Computed values

compound	space group	system	theory	result
LaNi4Si2	I4/mcm	(101) surface plane, 7.7 Å film	r²SCAN	vacuum work function 3.5 eV
HfZr3NbN5	Imm2	(010) surface plane, 4.5 Å film	r²SCAN	calculated band-gap energy 0.0 eV